Compound  Symmetry  Method  Hole eff. mass (directional harmonic avg.) [m_0]
Ge2O8SiTi  Pmmm  TPSS  1.512